HSE predicts that C_i near the interface of nitrided SiO2 with polar-face 4H-SiC (5.5 Å into the amorphous SiO2 from interface 1, the Si face, (0001), of 4H-SiC against nitrided SiO2, bonded to 1 O + 1 Si at charge +2, bonded to 1 O + 2 Si at charge -1) (remark: one site in one model; a metastable level; includes a wider rearrangement of the stack; this method missed its lab check) has a Fermi level above the amorphous SiO2 VBM at which charge states +1 and 0 have equal formation energy of 2.65 eV and a conduction band minimum of amorphous SiO2 minus the (+1/0) charge transition level of 4.83 eV.
HSE predicts that an O vacancy defect near the interface of an amorphous SiO2 film with a β-Ga2O3(-201) substrate (1.0 Å into β-Ga2O3 from interface 1, site bonded to 3 Ga) (remark: one site in one model; a metastable level; this method missed its lab check) has a Fermi level above the amorphous SiO2 VBM at which charge states +1 and 0 have equal formation energy of 3.12 eV and a conduction band minimum of amorphous SiO2 minus the (+1/0) charge transition level of 4.35 eV.
HSE gives interstitial H near the interface of SiO2 on Si0.5Ge0.5(001) strained to Si (1.1 Å into the amorphous SiO2 from interface 2, bonded to 2 Si at charge +1, bonded to 1 Si at charge -1) (remark: one site in one model; its rebonding leaves an atom further out short of a bond; its depth differs with its charge; this method missed its lab check) a Fermi level above the amorphous SiO2 VBM at which charge states 0 and -1 have equal formation energy of 4.88 eV and a conduction band minimum of amorphous SiO2 minus the (0/-1) charge transition level of 2.59 eV.
HSE predicts that missing O atom near the interface of amorphous Al2O3 with amorphous SiO2 (a-SiO2 side, 4.7 Å from interface 1, site with 2 Si nearest neighbors) (remark: one site in one model; a metastable level; the carrier is trapped on other atoms nearby; its rebonding leaves an atom further out short of a bond; this method missed its lab check) has a Fermi level above the amorphous SiO2 VBM at which charge states +1 and 0 have equal formation energy of 1.88 eV and a conduction band minimum of amorphous SiO2 minus the (+1/0) charge transition level of 5.60 eV.